First-principles data

formula	case	theory	remark	0/-1 trap level above the valence band edge of 4H-SiC [eV]	0/-1 transition level below the CBM of 4H-SiC [eV]	0/-1 trap level above the valence band edge of amorphous SiO2 [eV]	separation between the amorphous SiO2 conduction-band edge and the 0/-1 trap level, EC − Et [eV]
Si vacancy near the interface of SiO2 on the polar faces of 4H-SiC (model 4)	1.3 Å into the 4H-SiC from interface 2, the C face, (000-1), of 4H-SiC against SiO2, at a site bonded to 4 C	HSE06	one site in one model; a metastable level; the defect moves or rebonds away from this site; includes a wider rearrangement of the stack; its rebonding leaves an atom further out short of a bond; this method missed its lab check	2.37	0.76	4.87	2.60